First-principles data

When Ta(CH3O)2 adsorbed on N-terminated ε-TaN(10-11) is calculated with rev-vdW-DF2, the shortest Ta-N distance (adsorbate Ta, surface N) is 1.98 angstrom, the shortest bond between an Ta atom of the adsorbate and an Ta atom of the surface is 2.84 angstrom, the shortest O-Ta distance (adsorbate O, surface Ta) is 2.11 angstrom, the maximum Ta-O bond length within the adsorbate is 2.08 angstrom and the maximum C-O bond length within the adsorbate is 1.44 angstrom.